crystal, system, method, remark, result
clean Pd(111), "O atom (bonded to C; O-C 1.14 Å; one of 3 alike) of intact adsorbed Mo(CO)6, θ = 0.95 nm⁻²", r²SCAN on r²SCAN+rVV10 geometries, "at best metastable, as a reacted form is lower; a charge-transfer final state, so the main line may lie higher", "Bader charge of O (with the core hole, counting its charge) -0.71 e; adsorbate's gain of Bader electrons with the core hole (which overstates the charge transfer) 0.85"
A-La₂O₃, "Oᵢ-Y_{La} complex, charge state -2, at the O site coordinated by 4 La at 2.37–2.45 Å", r²SCAN, -, Bader charge of O (one atom 6.2 Å from the defect's centre) -1.39 e
m-ZrO₂, "La_{Zr}-Cl_{O} complex, charge state 0, at the O site coordinated by 3 Zr at 2.05–2.16 Å", r²SCAN, -, Bader charge of O (mean over 3 atoms 2.3 Å from the defect's centre) -1.33 e; Bader charge of O (one atom 2.7 Å from the defect's centre) -1.29 e; Bader charge of Zr (one atom 2.8 Å from the defect's centre) 2.58 e; Bader charge of Zr (one atom 2.9 Å from the defect's centre) 2.60 e; Bader charge of O (one atom 3.0 Å from the defect's centre) -1.30 e; Bader charge of O (mean over 4 atoms 3.5 Å from the defect's centre) -1.35 e
"hydroxylated α-cristobalite SiO₂(101) (single silanols, 4.9 OH/nm²)", "surface O atom (bonded to Si, and to Si of the adsorbate; 0.3 Å below the adsorbate-free surface's top heavy atom) beside the adsorbed product of the step O-SiHMe(OEt)* + O3 → O-SiH(OEt)(OOOMe)* (earlier: SiHMe(OEt)2 binds at O-H and loses OEt as EtOH), θ = 0.61 nm⁻²", r²SCAN on r²SCAN+rVV10 geometries, the product may have lower forms, "Bader charge of O (ground state) -1.63 e; Bader charge of O (with the core hole, counting its charge) -0.91 e"
α-Al₂O₃, "Ga_{Al}-Ca_{Al} complex, charge state -1", r²SCAN, -, Bader charge of O (one atom 1.4 Å from the defect's centre) -1.55 e; Bader charge of O (one atom 1.5 Å from the defect's centre) -1.53 e; Bader charge of O (one atom 2.3 Å from the defect's centre) -1.62 e; Bader charge of O (one atom 2.5 Å from the defect's centre) -1.65 e; Bader charge of O (one atom 2.6 Å from the defect's centre) -1.58 e; Bader charge of O (one atom 2.7 Å from the defect's centre) -1.63 e
monoclinic HfO₂, "Sr_{Hf}-Si_{Hf} complex, charge state -2", r²SCAN, -, Bader charge of O (mean over 2 atoms 1.4 Å from the defect's centre) -1.50 e; Bader charge of O (one atom 2.4 Å from the defect's centre) -1.49 e; Bader charge of O (one atom 2.7 Å from the defect's centre) -1.34 e; Bader charge of O (one atom 2.8 Å from the defect's centre) -1.29 e; Bader charge of O (one atom 3.0 Å from the defect's centre) -1.52 e; Bader charge of O (mean over 2 atoms 3.1 Å from the defect's centre) -1.33 e
bare TiN(100), "O atom (bonded to Mo, and to Ti of the surface) of intact adsorbed MoOCl4, coverage 0.86 per nm²", r²SCAN on r²SCAN+rVV10 geometries, "partly dissociated, with a bond stretched by over 18%; may be in another magnetic state; may include a change of magnetic state", "Bader charge of O (with the core hole, counting its charge) -0.70 e; adsorbate's gain of Bader electrons with the core hole (which overstates the charge transfer) 0.82"
rock-salt MgO, "point defect Au_{Mg}, charge state -1", r²SCAN, -, Bader charge of O (mean over 6 atoms 2.3 Å from the defect's centre) -1.56 e; Bader charge of Mg (mean over 9 atoms 3.0 Å from the defect's centre) 1.67 e; Bader charge of Mg (mean over 4 atoms 4.3 Å from the defect's centre) 1.66 e